Within GGA-PBEsol, ZrMn$_2$Cu$_3$ (P4/mmm) is found to have a computed band-gap energy of 0.00 eV.

C$_{12}$H$_{16}$CdN$_2$S$_8$ (C2/m) was studied in DSH, where its computed band-gap energy equals 3.63 eV.